DFT results

Crystal & System & Functional & Remark & Result \\
\hline
substitutional gold on an zirconium site in a-Ru50Zr50 & arithmetic mean over sites & r2SCAN & not checked against measurements; a learned potential made the glass; only 1 site gave a value; sites were chosen for an easy hop of the host's atom & binding energy to a neighbouring Zr vacancy (positive if they attract) 0.15 eV \\
substitutional zinc on an zirconium site in a-Ru50Zr50 & arithmetic mean over sites & r2SCAN & not checked against measurements; a learned potential made the glass; only 1 site gave a value; sites were chosen for an easy hop of the host's atom & binding energy to a neighbouring Zr vacancy (positive if they attract) -0.06 eV; barrier to hop into a neighbouring Zr vacancy 0.26 eV \\
substitutional hafnium on an zirconium site in a-Ru50Zr50 & arithmetic mean over sites & RPBE on r2SCAN geometries & not checked against measurements; a learned potential made the glass; only 1 site gave a value; sites were chosen for an easy hop of the host's atom & binding energy to a neighbouring Zr vacancy (positive if they attract) -0.04 eV; barrier to hop into a neighbouring Zr vacancy 0.38 eV \\